{"compound": "the gas-phase reaction HfF3 → HfF2 + F", "method": "r2SCAN+rVV10//PBE0-D3(BJ)", "remark": "not checked against measurements", "reaction enthalpy at 298 K [kJ/mol]": 673.7}
{"compound": "gas-phase reaction Si(OCH3)3(CH2CH2CH3) + Si(OH)(OSiH3)3 → Si(OCH3)2(CH2CH2CH3)(OSi(OSiH3)3) + CH3OH", "system": "second reactant: a molecular model of a lone silanol; surface modeled: silica", "method": "r2SCAN-D4//ωB97X-D3(BJ)", "remark": "not checked against measurements", "reaction enthalpy at 298 K [kJ/mol]": -36.2}
{"compound": "gas-phase reaction SiH3I → SiH2I + H", "method": "r2SCAN+rVV10//PBE0-D3(BJ)", "remark": "not checked against measurements", "reaction enthalpy at 298 K [kJ/mol]": 355.3}
{"compound": "the gas-phase insertion GaF3 + SiH2 → Ga(SiH2F)F2", "method": "PW6B95-D3(BJ)//ωB97X-D3(BJ)", "reaction enthalpy at 298 K [kJ/mol]": -315.0}